First-principles data

Q: What does r2SCAN give for NaSrBiF6 (Imm2)?
A: The theoretical VBM–CBM gap is 5.43 eV.

Task: estimate the r²SCAN+rVV10 result for tetragonal TlAgI2 (I4/mcm, #140).
Answer: theoretical VBM–CBM gap 1.76 eV